Calculated properties

- gaseous AlCl2(StBu), name: (tert-butanethiolato)dichloroaluminium: ωB97M-V//ωB97X-D3(BJ) cation relaxation energy (E$_{relaxed}$ − E$_{neutral}$ geometry) -0.50 eV
- (0001) facet of hexagonal wurtzite ZnO hydroxylated to 5.6 bridging OH sites per nm², band of the symmetric Si-C stretch of CH3 bonded to Si (one mode per cell) at the reacting site after the step O-H* + SiMe3(NMe2) → O-SiMe3* + HNMe2, 1.1 nm² cell: rev-vdW-DF2 (remark: the slab has an unscreened polarization field; the product may have lower forms) average interatomic distance in the bonds that stretch 1.890 angstrom